DFT results

GeSe2 (amorphous), one triplet O2 molecule | rev-vdW-DF2 on r2SCAN+rVV10 geometries (remark: not checked against measurements; a learned potential made the glass; the search can miss sites where the gas takes an electron or reacts; in some cells the top is approximate, as no saddle converged) | median permeation barrier over 5 cells (highest point on the lowest-barrier path through the glass, relative to the free gas) 0.43 eV | overall diffusion barrier along the optimal minimum-energy path (MEP) through the glass, referenced to the lowest-energy site (5-cell median) 0.69 eV
a-SiOₓ (x = 1.5, Si44O66 model), one N2 molecule | PBE0-D3(BJ) on r2SCAN+rVV10 geometries (remark: not checked against measurements; the glass is a bond-switching model; in some cells the top is approximate, as no saddle converged) | median permeation barrier over 5 cells (highest point on the lowest-barrier path through the glass, relative to the free gas) 1.04 eV
amorphous TiO2, one N2 molecule, at one cell's bottleneck, in a ring of 7 Ti and 7 O atoms, centred 1.51 Å from the nearest atom of the undisturbed glass, closest contact N to Ti 2.21 Å | r2SCAN on r2SCAN+rVV10 geometries (remark: not checked against measurements; a learned potential made the glass; bonds of the glass change; a lower path may be missing) | energy barrier for permeation from the gas phase to the highest saddle point on the most favourable path through the glass 4.04 eV | diffusion barrier (highest point on the lowest-barrier path through the glass, relative to the lowest-energy site) 2.61 eV
amorphous GeO2, one He atom, at one cell's bottleneck, in a ring of 7 Ge and 7 O atoms, centred 1.95 Å from the nearest atom of the undisturbed glass, closest contact He to O 2.32 Å | rev-vdW-DF2 on r2SCAN+rVV10 geometries (remark: not checked against measurements; a learned potential made the glass) | energy barrier for permeation from the gas phase to the highest saddle point on the most favourable path through the glass 0.49 eV | diffusion barrier (highest point on the lowest-barrier path through the glass, relative to the lowest-energy site) 0.53 eV
MgAl2O4 (amorphous), one triplet O2 molecule, at one supercell's bottleneck, with a closest O–Al contact of 2.02 Å and its centre 1.05 Å from the nearest atom of the empty host | r2SCAN on r2SCAN+rVV10 geometries (remark: not checked against measurements; a learned potential made the glass; bonds of the glass change; the search can miss sites where the gas takes an electron or reacts; for the intact gas, which may also react with the glass; what the saddle joins is unconfirmed; the gas is partly an ion, which semilocal DFT favours; some of the gas's spin passes to the glass; another electronic state may be lower; a lower path may be missing; the top is approximate, as no saddle converged) | energy barrier for permeation from the gas phase to the highest saddle point on the most favourable path through the glass 3.74 eV | diffusion barrier (highest point on the lowest-barrier path through the glass, relative to the lowest-energy site) 2.09 eV
silicon-rich hydrogenated amorphous silicon nitride (SiN:H) with 13% H (modelled as Si52N56H16), one N2 molecule, at one cell's bottleneck, in a ring of 6 Si and 3 N atoms, centred 1.44 Å from the nearest atom of the undisturbed glass, closest contact N to N 2.18 Å | r2SCAN on r2SCAN+rVV10 geometries (remark: not checked against measurements; the glass is a bond-switching model; for the intact gas, which may also react with the glass; the gas is partly an ion, which semilocal DFT favours) | energy barrier for permeation from the gas phase to the highest saddle point on the most favourable path through the glass 5.07 eV | diffusion barrier (highest point on the lowest-barrier path through the glass, relative to the lowest-energy site) 4.50 eV
Zr2Al2O7 (amorphous), one N2 molecule | rev-vdW-DF2 on r2SCAN+rVV10 geometries (remark: not checked against measurements; a learned potential made the glass; for the intact gas, which may also react with the glass; in some cells the gas is partly an ion, which semilocal DFT favours, or one of the path's saddles is unconfirmed, so the barrier may be too low, or a lower path may be missing, or the barrier is only a lower bound for its path) | median permeation barrier over 5 cells (highest point on the lowest-barrier path through the glass, relative to the free gas) 4.89 eV | overall diffusion barrier along the optimal minimum-energy path (MEP) through the glass, referenced to the lowest-energy site (5-cell median) 3.62 eV
amorphous TiSi2O6, one CO2 molecule, at one cell's bottleneck, in a ring of 2 Ti, 4 Si and 6 O atoms, centred 2.3 Å from the nearest atom of the undisturbed glass, closest contact C to O 2.51 Å | rev-vdW-DF2 on r2SCAN+rVV10 geometries (remark: not checked against measurements; a learned potential made the glass; bonds of the glass change; for the intact gas, which may also react with the glass) | energy barrier for permeation from the gas phase to the highest saddle point on the most favourable path through the glass 0.82 eV | diffusion barrier (highest point on the lowest-barrier path through the glass, relative to the lowest-energy site) 1.24 eV
amorphous MgSiO3, one N2 molecule, at one cell's bottleneck, in a ring of 2 Mg, 4 Si and 6 O atoms, centred 1.88 Å from the nearest atom of the undisturbed glass, closest contact N to O 2.25 Å | PBE0-D3(BJ) on r2SCAN+rVV10 geometries (remark: not checked against measurements; a learned potential made the glass; a lower path may be missing) | energy barrier for permeation from the gas phase to the highest saddle point on the most favourable path through the glass 3.06 eV | diffusion barrier (highest point on the lowest-barrier path through the glass, relative to the lowest-energy site) 2.61 eV
amorphous Ga2O3, one Ar atom, at one cell's bottleneck, centred 1.81 Å from the nearest atom of the undisturbed glass, closest contact Ar to O 2.50 Å | rev-vdW-DF2 on r2SCAN+rVV10 geometries (remark: not checked against measurements; a learned potential made the glass; bonds of the glass change; what the saddle joins is unconfirmed; a lower path may be missing; the top is approximate, as no saddle converged) | energy barrier for permeation from the gas phase to the highest saddle point on the most favourable path through the glass 5.37 eV | diffusion barrier (highest point on the lowest-barrier path through the glass, relative to the lowest-energy site) 4.22 eV
SnO2 (amorphous), one Kr atom, at one supercell's bottleneck, with a closest Kr–O contact of 2.51 Å and its centre 1.55 Å from the nearest atom of the empty host | r2SCAN on r2SCAN+rVV10 geometries (remark: not checked against measurements; a learned potential made the glass; bonds of the glass change; what the saddle joins is unconfirmed; one of the path's saddles is unconfirmed, so the barrier may be too low; a lower path may be missing; the top is approximate, as no saddle converged) | energy barrier for permeation from the gas phase to the highest saddle point on the most favourable path through the glass 7.02 eV | diffusion barrier (highest point on the lowest-barrier path through the glass, relative to the lowest-energy site) 3.53 eV
a-SiOₓ (x = 1.75, Si40O70 model), one H2O molecule, at one cell's bottleneck, in a ring of 10 Si and 9 O atoms, centred 2.03 Å from the nearest atom of the undisturbed glass, closest contact H to O 1.68 Å | r2SCAN+rVV10 (remark: not checked against measurements; the glass is a bond-switching model) | energy barrier for permeation from the gas phase to the highest saddle point on the most favourable path through the glass 0.27 eV | diffusion barrier (highest point on the lowest-barrier path through the glass, relative to the lowest-energy site) 0.79 eV | change in the permeation barrier due to zero-point motion 0.10 eV